Computed values

With DFT (PBEsol), we obtain for the Ag5In2Sn2(010) surface (space group P-1, No. 2) (5.1 Å thick layer) a calculated band gap of 0.00 eV.

With DD-RSH-CAM, we obtain for O-site P (next to 1 Te) in γ-tellurium dioxide (6.25% P doping) a calculated energy separation between the highest filled and lowest empty states of 2.360 eV, a net spin magnetic moment per cell of 1 μB and a largest on-site spin moment of 0.543 μB.

Calculations on N substituting for O in LaOH (space group F-43m) (1 in 8) with hybrid DFT (HSE06) yield a calculated largest energy gap near the Fermi level of 3.054 eV, a net spin magnetic moment per cell of 1 μB and a largest on-site spin moment of 0.755 μB.

With r²SCAN+D4, we obtain for the Na6OTe2(10-10) surface (space group P-3m1, No. 164) (11.8 Å thick layer) a conduction band minimum below the vacuum level of 2.89 eV.

With MACE-MPA-0 (machine-learned potential), we obtain for Mn substituting for In (11-fold site) in Ni2In3 (space group P-3m1) (1 in 18) a substitution energy E_sub of 0.60 eV.

With hybrid DFT (HSE06), we obtain for a neutral Nb vacancy (3-fold site) in Nb2VWC3 (space group R3m) (28-atom cell, from the pure elements) (remark: doubtful: it includes the strain energy of another functional's geometry) a ΔEf of 3.73 eV.

Calculations on Ba substituting for Cs in Cs2U2O7 (space group C2/m) (25% Ba) with DFT (PBEsol) yield a cell length a of 14.44 Å, a b-axis length of 4.269 Å, a c of 7.228 Å, an average nearest-neighbor distance at the 7-coordinate dopant site of 2.809 Å and a change in average atomic volume of -4.646 %.

With DFT (r2SCAN), we obtain for tetragonal yttrium niobate (space group I4_1/a, No. 88) (remark: doubtful: the cell is unstable against strain in DFT) an elastic stiffness constant C11 of 261.9 GPa, an elastic stiffness constant C12 of 129.7 GPa, an elastic stiffness constant C13 of 70.93 GPa, an elastic stiffness constant C33 of 219.1 GPa and an elastic stiffness constant C44 of 37.47 GPa.

Calculations on Ba2Al3GaSe8 (space group Pm) with PET-MAD-S 1.6 (machine-learned potential) yield a formation energy from the elements of -1.48 eV per atom.

Calculations on W-site Ta in a sheet of WMoTe4 (1 in every 6 substituted) with DFT-LDA yield a workfunction of 5.22 eV.

With DFT-LDA, we obtain for Ca2PtAu (space group P4/mmm, No. 123) (remark: doubtful) a density of electronic states g(E) within roughly 0.2 eV on either side of the Fermi level of 0.414 states/eV per atom.

With TM, we obtain for the CrPd2Au6(001) surface (space group C2/m, No. 12) (12.1 Å thick layer) (remark: not the ground state) a magnetic moment per atom of 0.43 Bohr magnetons per atom.